Calculated properties

| crystal | symmetry | system | theory | work function [eV] |
|---|---|---|---|---|
| LaHf3N4(0001) surface | R-3m | - | r2SCAN | 3.11 |
| Rh8Pd | I4/mmm | (211) surface | r2SCAN | 4.72 |
| Sr3Ni2H9(0001) surface | P-3m1 | - | r2SCAN | 1.49 |
| Y4Ni2Zn3(100) surface | P2/m | spin polarization neglected | r2SCAN | 2.98 |
| TiAu4(301) surface | I4/m | - | r2SCAN | 4.48 |
| Ti5Sn3 | P63/mcm | (11-22) surface | r2SCAN | 4.04 |
| FeSiB(150) surface | Cmcm | - | r2SCAN | 4.72 |
| Hf4C3N | R-3m | (01-18) surface | r2SCAN | 3.24 |
| FeGe(510) surface | C2/m | - | r2SCAN | 4.42 |
| Cu3Au-type Ni3Pt(111) surface | - | - | r2SCAN | 4.91 |
| IrIn2(111) surface | Fm-3m | - | r2SCAN | 4.25 |
| MnSn4(001) surface | I4/mmm | - | r2SCAN+rVV10 | 4.55 |
| Pt11In5(014) surface | P2/m | - | r2SCAN | 4.88 |
| ScTi2Al5(116) surface | I4/mmm | - | r2SCAN | 4.07 |
| YPt2Zn4(301) surface | P4_2/mnm | - | r2SCAN | 3.90 |
| Y4Mg3Tl(11-20) surface | R-3m | - | r2SCAN | 3.69 |
| Mn8Ge | Fmmm | (113) surface | r2SCAN | 3.80 |
| NbSi(112) surface | Cmcm | - | r2SCAN | 4.14 |
| Pd4Au4Cd(411) surface | I4/mmm | - | r2SCAN | 4.97 |
| Fe3Al2Si4(150) surface | Cmcm | spin polarization neglected | r2SCAN | 4.76 |
| ZrNiZn4(201) surface | Pmma | spin polarization neglected | r2SCAN | 4.20 |
| Mg4Rh3Ag(01-18) surface | R-3m | - | r2SCAN | 4.15 |
| full-Heusler Co2ZrSn(110) surface | - | - | r2SCAN | 4.12 |
| Mn2FeB2(041) surface | Cmmm | - | r2SCAN | 4.65 |
| Ti3Zn2N(110) surface | P4_132 | - | PBEsol | 3.90 |
| MgHf2N3(101) surface | Pnma | - | r2SCAN | 2.20 |
| Sm3Mg2Al | P-3m1 | (21-32) surface | r2SCAN | 3.18 |
| Mo3Mn3B8(110) surface | Pmm2 | - | r2SCAN | 4.73 |
| LiNiO2(111) surface | C2/m | - | r2SCAN | 4.70 |
| Ta2CoB2 | Immm | (112) surface | r2SCAN | 4.57 |
| MnFeGa2(221) surface | P4/mmm | - | r2SCAN | 4.32 |
| Ba4Ir2O9 | P-3m1 | (01-12) surface | r2SCAN | 3.38 |